Crystal  Space group  Theory  Cell parameter a [Å]  Lattice parameter c [Å]  Mass per unit volume [g/cm³]  Mean nearest-neighbor separation [Å]  Average distance between Ga and its 3 nearest neighbours [Å]
GaAlNAs  P3m1  DFT-PBEsol  3.566  5.990  4.674  2.060  2.125